Simulation summary

Crystal, Symmetry, Theory, Magnetization M [μ_B/atom]
Zn20Si20AsN39, No. 1, r2SCAN, 0.00